DFT results

BaAgSi2P3 (P21/m); MACE-MPA-0 (machine-learned potential); formation enthalpy -0.4 eV atom⁻¹